r²SCAN+rVV10 run on Tl2Sb2S [R3m, no. 160] finished: formation energy = -0.22 eV/atom
DFT (PBE) run on ZnHfF6 [P-31c, no. 163] finished: formation energy = -3.20 eV/atom